With HSE06 hybrid DFT, we obtain for a neutral oxygen vacancy (VO) in K2H2MnOF5 (space group P21/m) (44-atom cell) (remark: not the ground state) a computed E_LUMO − E_HOMO of 3.162 eV, a net spin magnetization integrated over the cell of 16 μB and a highest spin magnetic moment among all atomic sites of 3.465 μB. Calculations on ordered InTe0.5Se0.25S0.25 (space group R3m) with r2SCANh yield a computed maximum bandgap in the neighbourhood of the Fermi energy of 1.024 eV and a computed E_LUMO − E_HOMO of 1.024 eV. With MS-PBEl, we obtain for CaCoSi (space group P4/nmm) (remark: doubtful: it includes the strain energy of another functional's geometry) an enthalpy of formation of -0.43 eV atom⁻¹. Calculations on a neutral Ga vacancy in NbV2Ga2 (space group P4/mbm) (30-atom cell, from the pure elements) with PET-MAD-S 1.6 (machine-learned potential) yield a ΔEf of 2.57 eV. Calculations on a sheet of PbCdI4 (space group C2/m) (2 layers) with vdW-DF-cx yield a computed E_gap of 2.25 eV. With r2SCAN+SOC, we obtain for rhenium at a substitutional site (ReTa) in bcc tantalum (1 in 32) (remark: doubtful: it includes the strain energy of another functional's geometry) a substitution energy of -1.11 eV. With r2SCAN meta-GGA, we obtain for the ordered In0.5Al0.5S(110) surface (space group C2/m) (5.1 Å film) (remark: doubtful: it includes the strain energy of another functional's geometry) an E_surf of 0.22 J/m2. Calculations on the CoNi3Cu2(100) surface (space group Pmn21) (6.2 Å film) with HSE06 hybrid DFT yield a computed E_gap of 0.00 eV. Calculations on the ZrAuGa(110) surface (space group F-43m) (17.6 Å film) with DFT (PBEsol) yield an E_surf of 1.93 J/m2. Calculations on a (110) film of niobium monoxide (about 10 Å thick, with W for the outermost Nb) with r2SCAN+rVV10 yield a WF of 4.34 eV. With r2SCAN meta-GGA, we obtain for a gallium substitutional on aluminum (GaAl) (site 1 of 2) in Ni4ZnAl3 (space group P4/mmm) (1 in 12) a mean density of states in a window of roughly ±0.4 eV centred on EF of 0.463 states/eV per atom. Calculations on stannite Zn2CuGaSe4 (space group I-42m) with DFT (PBEsol) yield an enthalpy of formation of -0.56 eV atom⁻¹. With MACE-MPA-0 (machine-learned potential), we obtain for the (010) surface of TaVGe (space group Pnma) (6.8 Å film) an E_surf of 2.24 J/m2. With r2SCAN meta-GGA, we obtain for the (100) surface of YbNi2B2C (space group I4/mmm) (3.5 Å film) a WF of 4.00 eV. Calculations on a neutral niobium vacancy (VNb) in ordered Hf0.5Ti2.5NbN4 (space group I4/mmm) (32-atom cell) with DFT (PBEsol) yield a mean density of states in a window of roughly ±0.4 eV centred on EF of 0.405 states/eV per atom. Calculations on SrZn3 (space group C2/m) with PET-OMAD-S (machine-learned potential) yield a Voigt–Reuss–Hill shear modulus of 18.94 GPa, a VRH-averaged elastic modulus E of 50.38 GPa, a Hill-averaged Poisson ratio of 0.330, a longitudinal wave velocity of the polycrystalline aggregate of 3.522 km/s, a transverse acoustic velocity vT in polycrystalline form of 1.775 km/s and a ΘD (elastic) of 219.8 K. With r2SCAN0, we obtain for a cadmium substitutional on manganese (CdMn) (next to 4 Br and 2 S) in MnBiS2Br (space group C2/m) (1 in 6) (remark: not the ground state) a computed maximum bandgap in the neighbourhood of the Fermi energy of 3.172 eV, a computed E_LUMO − E_HOMO of 3.172 eV, a net spin magnetization integrated over the cell of 25 μB and a highest spin magnetic moment among all atomic sites of 4.668 μB. Calculations on a phosphorus substitutional on selenium (PSe) (site 2 of 3) in Zn6S2Se3Te (space group Cm) (1 in 9) with PET-OMat-S (machine-learned potential) yield a substitution energy of 1.30 eV. Calculations on the Ti2Pd3(110) surface (space group Cmcm) (17.8 Å film) with r2SCAN meta-GGA yield a WF of 3.95 eV. With WC, we obtain for the zirconium germanate(010) surface (space group P21/c) (4.7 Å film) an IP of 7.49 eV. With HSE06 hybrid DFT, we obtain for a phosphorus substitutional on sulfur (PS) in ordered Mg0.25Hg0.25Zn0.5S (space group I-42m) (1 in 16) a substitution energy of 2.77 eV. Calculations on the Ba2SrTaO6(010) surface (space group C2/m) (6.0 Å film) with HISS (remark: doubtful: it includes the strain energy of another functional's geometry) yield an E_surf of 0.86 J/m2. With DD-r2SCANH, we obtain for Hf9SeS17 (space group R3m) a computed maximum bandgap in the neighbourhood of the Fermi energy of 2.198 eV and a computed E_LUMO − E_HOMO of 2.198 eV. Calculations on S substituting for Se in Mg2SeTe (space group R3m) (1 in 16) with r2SCAN+rVV10 yield a computed maximum bandgap in the neighbourhood of the Fermi energy of 2.303 eV and a computed E_LUMO − E_HOMO of 2.303 eV. Calculations on YInIr2O7 (space group Imma) with AM05 yield a mean density of states in a window of roughly ±0.4 eV centred on EF of 0.459 states/eV per atom. Calculations on neutral antisite tellurium on the zinc sublattice (TeZn) in KLiZnTe2 (space group I-4m2) (25-atom cell) with HSE06 hybrid DFT yield a computed maximum bandgap in the neighbourhood of the Fermi energy of 1.448 eV and a computed E_LUMO − E_HOMO of 1.448 eV. With HSE06 hybrid DFT, we obtain for Sb substituting for Te (6-fold site) in BaYCuTe3 (space group Cmcm) (1 in 18) a computed maximum bandgap in the neighbourhood of the Fermi energy of 1.005 eV and a computed E_LUMO − E_HOMO of 0.000 eV. With GAM, we obtain for the (101) surface of Nb5Mo4Ru (space group P4/mmm) (12.5 Å film) a WF of 3.48 eV. With DFT-LDA, we obtain for a sheet of ZrTi2Se6 (space group C2/m) (1 layer) (remark: doubtful) a WF of 5.56 eV. Calculations on A15 Ti3Ir (space group Pm-3n) with r2SCAN-L yield a mean density of states in a window of roughly ±0.4 eV centred on EF of 1.340 states/eV per atom. Calculations on Ta2AlC MAX phase (space group P63/mmc) with WC yield a mean density of states in a window of roughly ±0.4 eV centred on EF of 0.323 states/eV per atom. Calculations on the TiAl2(010) surface (space group Pmmn) (5.6 Å film) with DFT-LDA (remark: doubtful: it includes the strain energy of another functional's geometry) yield an E_surf of 1.75 J/m2.